Computed values

rhombohedral CaCN₂(011̄2) on tetragonal Ba₂ZnN₂(001) by r2SCAN+rVV10 with HSE06 band edges → valence band discontinuity ΔEv (positive if higher in the film) -2.92 eV, conduction band discontinuity ΔEc (positive if higher in the film) 0.748 eV
cubic MgTe₂(110) on cubic NaCl(110), fit 2 by r2SCAN+rVV10 with HSE06 band edges → valence band discontinuity ΔEv (positive if higher in the film) 3.92 eV, conduction band discontinuity ΔEc (positive if higher in the film) -1.03 eV
orthorhombic Ca₂SnO₄(111) on tetragonal CuGaSe₂(101) by r2SCAN+rVV10 with HSE06 band edges → valence band discontinuity ΔEv (positive if higher in the film) -2.55 eV, conduction band discontinuity ΔEc (positive if higher in the film) 0.560 eV
orthorhombic GeSe(100) on orthorhombic Cu₃AsS₄(010) by r2SCAN+rVV10 with HSE06 band edges → valence band discontinuity ΔEv (positive if higher in the film) 0.348 eV, conduction band discontinuity ΔEc (positive if higher in the film) 0.710 eV